| Compound | Space group | Case | Functional | Remark | Substitutional energy [eV] |
|---|---|---|---|---|---|
| triclinic BaAg2SnS3Se | #1 | Cl substitutional on Se (ClSe), 1 in every 4 substituted | HSE06 hybrid DFT | - | 0.5 |
| Cs2PdBi2 | C2/c | K substituting for Cs (18-fold site), 1 in 12 | MACE-MPA-0 (machine-learned potential) | - | 0.3 |
| tetragonal TiIr2Al | #139 | Ag substitutional on Ir (AgIr), 1 in every 16 substituted | r2SCAN meta-GGA | - | 2.6 |
| trigonal HgZn3Se3Te | #156 | Bi substitutional on Te (BiTe), 1 in every 4 substituted | r2SCAN meta-GGA | - | 1.0 |
| orthorhombic Cu3AsS2Se2 | #42 | Sb substitutional on As (SbAs), 1 in every 4 substituted | GGA-PBEsol | - | -0.1 |
| rhombohedral Hf2ZrC2 | #166 | Nb substitutional on Zr (NbZr), 1 in every 7 substituted | r2SCAN meta-GGA | - | 0.4 |
| zinc-blende BN | - | Pb substitutional on B (PbB), 1 in every 27 substituted | rSCAN | doubtful: it includes the strain energy of another functional's geometry | 17.2 |
| low cristobalite (SiO2) | - | Ir substitutional on Si (IrSi), 1 in every 8 substituted | r2SCAN meta-GGA | - | 9.1 |
| Ti2Ag | I4/mmm | Re substituting for Ti, 1 in 18 | MS1 | doubtful: it includes the strain energy of another functional's geometry | 1.2 |
| YB2C | Pbam | S substituting for B (next to 1 B and 2 C), 1 in 16 | r2SCAN meta-GGA | - | 2.6 |
| B2 CoSi | - | Mn substitutional on Si (MnSi), 1 in every 16 substituted | r2SCAN meta-GGA | doubtful: it includes the strain energy of another functional's geometry | -1.4 |
| rhombohedral TiTa2VC3 | #160 | N substitutional on C (N_{C}) (next to 3 Ta and 3 V), 1 in every 12 substituted | GGA-PBEsol | - | -1.3 |
| cinnabar (HgS) | #154 | Nb substitutional on Hg (NbHg), 1 in every 12 substituted | rVV10 | doubtful | -0.1 |
| ZrTi2N3 | P-3m1 | P substituting for N (site 2 of 4), 1 in 24 | MACE-MPA-0 (machine-learned potential) | - | 2.3 |
| CaTlBr3 | - | In substitutional on Ca (InCa) in a sheet, 1 in every 6 substituted | MACE-MPA-0 (machine-learned potential) | - | 4.1 |
| monoclinic WMo3S7Te | #6 | Bi substitutional on Mo (BiMo) (site 2 of 3), 1 in every 12 substituted | r2SCAN+D3(BJ)-ATM | doubtful: it includes the strain energy of another functional's geometry | 5.8 |